Computed values

Task: estimate the GGA-PBEsol result for AuPtFe6 (P4/mmm, no. 123) (-0.75% uniaxial strain along [110]).
Answer: average transverse strain 0.255 %

Q: What does r²SCAN give for Mo2WC3 (P-6m2, no. 187) (+2% uniaxial strain along [1-100])?
A: The average transverse strain is -0.392 %.

Q: What does GGA-PBEsol give for CdMgS2 (P3m1, no. 156) (-2% uniaxial strain along [11-20])?
A: The average transverse strain is 0.712 %.

Task: estimate the GGA-PBEsol result for SnGe6Si (P3m1) (+1.5% uniaxial strain along [0001]).
Answer: average transverse strain -0.255 %

Task: estimate the GGA-PBE result for wurtzite aluminum nitride (P63mc, no. 186) (-2% uniaxial strain along [0001]).
Answer: average transverse strain 0.420 %

Q: What does GGA-PBE give for Ge5Sn3 (P3m1) (-2.4% uniaxial strain along [0001])?
A: The average transverse strain is 0.430 %.

Task: estimate the GGA-PBEsol result for HfZnCu2Se4 (I-4, no. 82) (+2% uniaxial strain along [001]).
Answer: average transverse strain -0.857 %

Q: What does GGA-PBEsol give for NiPt2Fe (P4/mmm, no. 123) (-1% uniaxial strain along [001])?
A: The average transverse strain is 0.351 %.

Q: What does GGA-PBEsol give for wurtzite GaN (P63mc) (+1.2% uniaxial strain along [1-100])?
A: The average transverse strain is -0.285 %.

Q: What does GGA-PBEsol give for Cd2PI (P3m1) (+2% uniaxial strain along [11-20])?
A: The average transverse strain is -0.674 %.

Q: What does GGA-PBEsol give for Cu2SeTe (P-6m2, no. 187) (+1.6% uniaxial strain along [0001])?
A: The average transverse strain is -0.584 %.

Task: estimate the GGA-PBE result for quartz (silicon dioxide) (P3221, no. 154) (+2% uniaxial strain along [1-100]).
Answer: average transverse strain -0.178 %

Task: estimate the GGA-PBEsol result for rhombohedral BTO (-1.5% uniaxial strain along [0001]).
Answer: average transverse strain 0.193 %

Q: What does rev-vdW-DF2 give for PdSeS (Pca21) (+3% uniaxial strain along [010])?
A: The average transverse strain is -0.483 %.

Task: estimate the GGA-PBEsol result for PtCs2C2 (P-3m1, no. 164) (+4.5% uniaxial strain along [0001]).
Answer: average transverse strain -0.806 %

Task: estimate the GGA-PBEsol result for Al2InScN4 (I-4, no. 82) (+1.2% uniaxial strain along [001]).
Answer: average transverse strain -0.460 %

Task: estimate the GGA-PBEsol result for Cu3Pt2Co3 (P-4m2, no. 115) (+1.5% uniaxial strain along [001]).
Answer: average transverse strain -0.588 %

Q: What does GGA-PBEsol give for NbTaLi2O6 (R-3, no. 148) (+3% uniaxial strain along [11-20])?
A: The average transverse strain is -0.619 %.

Task: estimate the GGA-PBE result for Nb2CN (P4/nmm, no. 129) (+3% uniaxial strain along [001]).
Answer: average transverse strain -0.407 %

Task: estimate the GGA-PBEsol result for TiSiC2 (P3m1, no. 156) (+0.5% uniaxial strain along [0001]).
Answer: average transverse strain -0.142 %

Task: estimate the r²SCAN result for GaSe (gallium(II) selenide) (I4/mcm, no. 140) (+2.4% uniaxial strain along [110]).
Answer: average transverse strain -0.471 %

Task: estimate the PBE+D3(BJ) result for Mn2Sb2Te5 (P-3m1) (+0.75% uniaxial strain along [11-20]).
Answer: average transverse strain -0.217 %

Q: What does GGA-PBEsol give for NbTaN2 (P-6, no. 174) (+1% uniaxial strain along [0001])?
A: The average transverse strain is -0.228 %.

Task: estimate the GGA-PBEsol result for RbCs2I3 (I4/mmm, no. 139) (-1.5% uniaxial strain along [001]).
Answer: average transverse strain 0.144 %

Q: What does LDA give for B2TaNbO8 (I-4m2) (+1% uniaxial strain along [110])?
A: The average transverse strain is -0.319 %.

Q: What does GGA-PBE give for Mg2CaSb2 (P-3m1, no. 164) (-0.5% uniaxial strain along [11-20])?
A: The average transverse strain is 0.130 %.

Task: estimate the GGA-PBEsol result for W7VN8 (P3m1, no. 156) (+0.75% uniaxial strain along [0001]).
Answer: average transverse strain -0.252 %

Task: estimate the r²SCAN result for α-WB (I41/amd) (-4.5% uniaxial strain along [001]).
Answer: average transverse strain 1.353 %

Task: estimate the GGA-PBEsol result for zircon-type ScPO4 (I41/amd) (-0.75% uniaxial strain along [110]).
Answer: average transverse strain 0.266 %

Task: estimate the GGA-PBEsol result for CuBaF4 (Cmc21, no. 36) (+1% uniaxial strain along [100]) (remark: doubtful).
Answer: average transverse strain -0.456 %

Q: What does GGA-PBE give for In2CO (R-3m, no. 166) (-0.8% uniaxial strain along [0001])?
A: The average transverse strain is 0.172 %.

Q: What does rev-vdW-DF2 give for ScGe2SbTe5 (P3m1, no. 156) (+1.2% uniaxial strain along [11-20])?
A: The average transverse strain is -0.326 %.